Within GGA-PBEsol, a neutral H interstitial in Al8P6AsSb (Amm2) (32-atom cell) is found to have a computed widest gap near the Fermi level of 0.731 eV and a computed gap between filled and empty levels of 0.000 eV.